compound	space group	system	method	electron effective mass [mₑ]	measured
SrSi4O9	P21	carriers: electrons	HSE06 with spin-orbit coupling where it matters, over all directions	0.50	-
Rh15Ir(BO3)16	R-3	-	r2SCAN, without spin-orbit coupling, over all directions	2.30	-
Al2GeSb2SiO12	Cmm2	-	r2SCAN+rVV10	0.37	-
Ti15Sn4WO40	P1, #1	-	r2SCAN, without spin-orbit coupling, over all directions	2.34	-
Tl2GeO3	P-1	carriers: electrons	HSE06 with spin-orbit coupling where it matters, over all directions	0.65	-
AlN	Fm-3m	-	r2SCAN+rVV10	0.43	-
Cs2AgAlF6	Fm-3m, #225	-	r2SCAN+rVV10	0.60	-
KAcS2	R-3m, #166	carriers: electrons	HSE06 with spin-orbit coupling where it matters, over all directions	0.60	-
ordered Mg0.8Zn0.2O	Cmc21, #36	-	HSE06 with spin-orbit coupling where it matters, over all directions	0.37	-
BeGeN2	Pna21, #33	-	HSE06 with spin-orbit coupling where it matters, over all directions	0.38	-
Ga2AlGe3As3O18	P321, #150	-	r2SCAN+rVV10	0.23	-
Ca3MgCdO5	Cm	-	HSE06 with spin-orbit coupling where it matters, over all directions	0.39	-
LaAlTeO6	P-31c, #163	-	r2SCAN+rVV10	0.73	-
MgGa2GeN4	I-42m, #121	-	HSE06 with spin-orbit coupling where it matters, over all directions	0.23	-
NaAlS2	I-42d, #122	-	r2SCAN, without spin-orbit coupling, over all directions	0.31	-
ordered Sr0.5Ca2.5CdO4	Cmmm, #65	carriers: electrons	HSE06 with spin-orbit coupling where it matters, over all directions	0.36	-
Cs3HI2	Amm2	-	r2SCAN+rVV10	0.66	-
tetrarooseveltite (BiAsO4)	-	-	DFT (r2SCAN)	0.59	-
SrO	P63/mmc, #194	-	DFT (r2SCAN)	0.42	SrO (Fm-3m): electron mass 0.77 m_e (polaron, Hall mobility)
InBrCl2	C2/m	-	r2SCAN+rVV10	0.48	-
ZnBeGe2N4	Pmn21	-	HSE06 with spin-orbit coupling where it matters	0.28	-
BaGeSiO5	P21/m, #11	carriers: electrons	HSE06 with spin-orbit coupling where it matters, over all directions	0.52	-
Si4P2S5	P42/mcm, #132	carriers: electrons	HSE06 with spin-orbit coupling where it matters, over all directions	3.29	-
ordered Sr0.5Ca0.5S	R-3m, #166	-	r2SCAN+rVV10, without spin-orbit coupling, over all directions	0.42	-
ZnBe4S5	I-4, #82	-	r2SCAN, without spin-orbit coupling, over all directions	0.41	-